Simulation summary

dissociative electron attachment to gas-phase O2CH yielding CO2⁻ + H, parent molecule: the neutral radical of the formato ligand; r²SCAN-D4//ωB97X-D3(BJ) (remark: not checked against measurements); thermochemical threshold energy at 0 K: 0.10 eV